Simulation summary

Rb2YScSe2S2 in P2/m by r2SCAN => volume 28 Å³/atom
LiCd2GaS4 in I-42m, +1.5% (001) biaxial strain by LDA => volume 22 Å³/atom